Task: estimate the optB88-vdW//rev-vdW-DF2 result for the reaction AlH(Cp)* → AlH* + (Cp)* on Al-terminated Al3Ta(110) (remark: the same calculation in rev-vdW-DF2 missed its lab check; the saddle has no imaginary mode on a rigid slab).
Answer: activation barrier from the adsorbed reactant 0.70 eV

Task: estimate the PBE0-D3(BJ)//ωB97X-D3(BJ) result for the gas-phase dissociative electron attachment e⁻ + Si(vinyl)F3 → SiF3⁻ + C2H3 (remark: not checked against measurements).
Answer: thermochemical threshold energy at 0 K 2.17 eV